Simulation summary

Q: What does PBEsol give for ScAgZn6 [Amm2]?
A: The E_form is -0.13 eV per atom.

Task: estimate the r2SCAN result for In3AlAs2Sb2 [P3m1].
Answer: E_form -0.29 eV per atom

Q: What does HSE06 give for Pb2SiGe2 [R3m] (remark: doubtful: it includes the strain energy of another functional's geometry)?
A: The E_form is 0.30 eV per atom.

Task: estimate the SOGGA result for SrLi2Ni [Cmcm].
Answer: E_form 0.14 eV per atom

Task: estimate the rVV10 result for CBr2S4 [Pna21].
Answer: E_form -0.10 eV per atom

Task: estimate the PBEsol result for TiNbWRu3 [P4mm].
Answer: E_form -0.24 eV per atom

Task: estimate the PBEsol result for La2Pd2In [P4/mbm].
Answer: E_form -0.82 eV per atom

Task: estimate the r2SCAN result for Ca5Mg [C2/m].
Answer: E_form -0.01 eV per atom

Experimentally, SiC (P63mc) has a formation enthalpy of -65.2 kJ/mol (6H, 298 K).
Q: What does TPSS give for 6H-carborundum (input structure: variant 1 in space group P63mc) (remark: doubtful: it includes the strain energy of another functional's geometry)?
A: The E_form is -0.37 eV per atom.

Task: estimate the PBEsol result for TiCr2RuC2 [P63/mmc].
Answer: E_form -0.31 eV per atom

Q: What does r2SCAN give for AgAu2CuIn2 [P3m1]?
A: The E_form is -0.02 eV per atom.

Q: What does r2SCAN give for MoPtCo [Cmmm]?
A: The E_form is 0.02 eV per atom.

Q: What does HSE06 give for dicobalt boride [I4/mcm]?
A: The E_form is -0.11 eV per atom.

Task: estimate the PBEsol result for Mn2CoSi3 [Cmmm] (remark: not the ground state).
Answer: E_form -0.36 eV per atom

Task: estimate the LAK result for CdZn3O4 [Cm] (remark: doubtful: it includes the strain energy of another functional's geometry).
Answer: E_form -1.65 eV per atom

Q: What does RPA@r²SCAN give for Pt4BSi [C2/m]?
A: The E_form is -0.41 eV per atom.

Task: estimate the r2SCAN result for Sc3IrZn2 [I4/mmm] (ordered I4/mmm structure with 67% unlike-atom pairs).
Answer: E_form -0.69 eV per atom

Task: estimate the vdW-DF-cx result for Al5N3Sb2 [I4/mmm] (remark: doubtful: it includes the strain energy of another functional's geometry).
Answer: E_form -0.49 eV per atom

Task: estimate the MS2 result for BaZrV2O8 [P-3m1] (remark: doubtful: it includes the strain energy of another functional's geometry).
Answer: E_form -2.85 eV per atom

When CoS (β, P63/mmc) is measured, the formation enthalpy is -19.8 kcal/mol (298 K).
Task: estimate the rSCAN result for cobaltous sulfide [P63/mmc] (remark: doubtful: it includes the strain energy of another functional's geometry).
Answer: E_form -0.12 eV per atom

Q: What does PBEsol give for In2AsSb [P4/nmm] (starting from the Pmmn structure)?
A: The E_form is 0.00 eV per atom.

Task: estimate the BEEF-vdW result for Al7PAs4Sb2 [R3m].
Answer: E_form -0.37 eV per atom

Task: estimate the RPA@PBEsol result for TiCoPtZn [F-43m] (remark: not the ground state; doubtful: it includes the strain energy of another functional's geometry).
Answer: E_form -0.56 eV per atom

Q: What does r2SCAN give for Hf4CN [I41md]?
A: The E_form is -1.06 eV per atom.

Q: What does HSE06 give for Mg3ZnGa2P2N8 [P1]?
A: The E_form is -0.78 eV per atom.

Task: estimate the PET-MAD-S 1.6 (machine-learned potential) result for Nb2P3 [Cmcm].
Answer: E_form -0.61 eV per atom

Q: What does PBEsol give for Ag3AuIn8 [I4122]?
A: The E_form is -0.09 eV per atom.

Q: What does HSE06 give for Cs2Cd2AsBi [P4mm]?
A: The E_form is -0.42 eV per atom.

Q: What does LDA give for Sr2LuBiO6 [C2/m] (remark: doubtful: it includes the strain energy of another functional's geometry)?
A: The E_form is -2.77 eV per atom.

Q: What does PET-OMAD-S (machine-learned potential) give for Al2B6P2Sb5As [Cm]?
A: The E_form is 0.28 eV per atom.

Q: What does r2SCAN give for Hg6S2SeTe3 [Pmmm]?
A: The E_form is -0.03 eV per atom.

Task: estimate the rev-vdW-DF2 result for Cu2MoCl6 [R3].
Answer: E_form -0.81 eV per atom